First-principles data

compound; symmetry; system; functional; remark; result
trigonal Ca2PbI6; P-31m; sheet, 3 monolayers; LDA; -; IP 6.60 eV
Th3P4-type La3Se4; -; -; PBEsol; -; electronic density of states near the Fermi level (within about 0.4 eV) 0.691 states/eV per atom
monoclinic TiRu3O8; P2/m; neutral vacant ruthenium site (site 1 of 2), 48-atom cell, chemical potentials of the pure elements; r²SCAN; -; formation energy E_f 3.61 eV
rhombohedral PtNi3O6; R3; neutral vacant nickel site (site 3 of 3), simulation box of 40 atoms; PBEsol+DMFT; -; "largest lasting magnetic moment of any d shell in the paramagnetic regime 1.743 μ_B; largest instantaneous d-shell moment m_inst 1.845 μ_B"
Nb8Mo; -; (110) film, thickness t ≈ 14 Å; GAM; -; WF 4.39 eV
Ba2Sr3Ga5Sn; P-6m2; In substituting for Sn, 1 in 4; PBEsol; doubtful; electronic density of states near the Fermi level (within about 0.4 eV) 0.421 states/eV per atom
tetragonal ScNiCu(110) surface; I4mm; 6.8 Å thick; PBEsol; -; γ_surf 1.40 J/m^2
tetragonal V2Te; P4/nmm; -; r2SCAN+SOC; -; electronic density of states near the Fermi level (within about 0.4 eV) 0.764 states/eV per atom
Pd5Ni; P4/mmm; (110) surface, 7.7 Å film; HSE06; -; calculated band gap 0.00 eV
orthorhombic Ag2SiSSe2; Cmc2_1; -; HSE06; -; V/N 23.7 Å^3/atom
Hf4PtSe6Te4; P3m1; neutral Se vacancy (site 2 of 6), 45-atom cell; MS-B86bl; -; electronic density of states near the Fermi level (within about 0.4 eV) 0.282 states/eV per atom
monoclinic PdAuCu3(001) surface; C2/c; 6.5 Å thick; r²SCAN; -; "average nearest-neighbor distance 2.586 Å; extent of the slab's atomic coordinates along the surface normal 4.452 Å; minimum distance between any two atoms 2.526 Å"